DFT results

Formula & Symmetry & Theory & Computed band gap [eV] \\
\hline
Zr(CO3)(OH)2 & P2_1, No. 4 & r2SCAN & 4.48 \\